Calculated properties

When TaO2 [I41/amd] is calculated with r2SCAN, the shear modulus is 108 GPa and the Young's modulus is 279 GPa.
We ran r2SCAN on MgCd2In2As2Se2S [Imm2] and found that its volume is 27.4 Å³/atom.
When Cu3TiTa3O11 [Cc] is calculated with r2SCAN, the density is 7.69 g/cm³, the energy above competing phases is 58 meV/atom and the cohesive energy is 6.40 eV/atom.
We ran r2SCAN on BaSrAlSbO6 [F-43m] and found that its energy of formation is -2.73 eV/atom.
When Cu3Au3Ta2Te8 [R3m] (temperature: 600, bands: hse06, carriers: electrons, doping: 19) is calculated with AMSET without the carriers' screening of phonons (r2SCAN's bands fitted to HSE06's, with spin-orbit coupling), the Seebeck coefficient with 10¹⁹ electrons per cm³ at 600 K by AMSET is -498 μV/K, the peak power factor with electrons at 600 K by AMSET along the best axis is 16.8 μW/(cm K²), the ratio of the best axis's peak power factor with electrons at 600 K by AMSET to the worst axis's at that doping is 1.3 and the peak figure of merit with electrons at 600 K for an assumed lattice is 0.73.
When Ti2V3O10 [Pmn21] is calculated with derived from displacements and Berry phases for the dielectric response (r2SCAN+U), the mean frequency of the polar vibrations is 162 cm⁻¹.
We ran r2SCAN on KBiTi2O6 [Pmm2] and found that its density is 5.58 g/cm³ and its cohesive energy is 5.64 eV/atom. Measurements on K0.5Bi0.5TiO3 (alloy, tetragonal, P4mm) find a density of 5.77 g/cm³ (ceramic, 298 K, X-ray density, powder XRD Rietveld).
When SnCl3 [R-3c] is calculated with r2SCAN+rVV10, the plasma frequency along a is 2.12 eV, the plasma frequency along b is 2.12 eV, the plasma frequency along c is 2.54 eV and the highest plasma frequency of any direction is 2.54 eV.
We ran r2SCAN on CaAlSiH [P3m1] and found that its volume is 17.4 Å³/atom.
When HfSnO4 [P2/c] is calculated with r2SCAN, the lattice thermal conductivity along a at 300 K by the Boltzmann equation in r2SCAN is 16.69 W/(m K), the lattice thermal conductivity along b at 300 K by the Boltzmann equation in r2SCAN is 12.52 W/(m K), the lattice thermal conductivity along c at 300 K by the Boltzmann equation in r2SCAN is 18.45 W/(m K), the free path beyond which half of the heat is carried at 300 K by the Boltzmann equation in r2SCAN is 77.2 nm, the mean lattice thermal conductivity with one isotope of each element at 300 K by the Boltzmann equation in r2SCAN is 16.07 W/(m K) and the share of the heat-carrying phonons' scattering that is by four-phonon collisions at 300 K by the Boltzmann equation in r2SCAN is 2.7 %.
We ran r2SCAN+rVV10 on Pb2Bi7Se [R3m] and found that its density is 9.51 g/cm³, its energy above competing phases is 72 meV/atom, its cohesive energy is 2.74 eV/atom and its states at Fermi level is 0.31 per eV per atom.
When LaGaN2 [Pbca] is calculated with G₀W₀@r2SCAN, the theoretical excess of the least direct gap over the band gap by G0W0, before the exciton is 0.02 eV.
We ran r2SCAN+rVV10 on Ba2PtIn2As3(10-11) [P-6m2] and found that its surface energy is 0.84 J/m2.
We ran HSE06 on Lu4Ti3O12 [P1] (temperature: 300) and found that its lattice thermal conductivity in its best direction at 300 K by the Boltzmann equation in HSE06 is 4.96 W/(m K), its mean lattice thermal conductivity with one isotope of each element at 300 K by the Boltzmann equation in HSE06 is 4.41 W/(m K), its share of the heat-carrying phonons' scattering that is by four-phonon collisions at 300 K by the Boltzmann equation in HSE06 is 4.2 %, its free path beyond which half of the heat is carried at 300 K by the Boltzmann equation in HSE06 is 48.3 nm, its lattice thermal conductivity along a at 300 K by the Boltzmann equation in HSE06 is 4.56 W/(m K) and its lattice thermal conductivity along b at 300 K by the Boltzmann equation in HSE06 is 4.58 W/(m K).
When BiRhTe [P213] (temperature: 600, bands: hse06, doping: 19) is calculated with r2SCAN's bands fitted to HSE06's (without spin-orbit coupling), the band gap of the bands used, in HSE06, negative for an overlap is 0.36 eV.
When Pt3Tl2Se2 [R-3m] is calculated with r2SCAN, the energy of formation is -0.28 eV/atom.